First-principles data

Within r2SCAN+U, Ca$_4$O$_9$V$_2$ in P2$_1$/m, monoclinic is found to have a modulus of elasticity in shear of 26 GPa and a Young's modulus of 69 GPa. Ta2Ga3As in Amm2 was studied in DFT-r2SCAN, where its magnetization M equals 0.00 μ_B/atom. HfTe in P4/nmm, tetragonal (scheme: MBD-FI, parts: layers) was studied in HSE06+MBD-FI (on r2SCAN+rVV10's structures), where its HSE06 exfoliation energy per unit area with many-body dispersion (MBD-FI) equals 42.6 meV/Å^2. Mg3ZnTe4 in P-43m was studied in DD-RSH-CAM with spin-orbit coupling, where its calculated energy band gap equals 3.18 eV.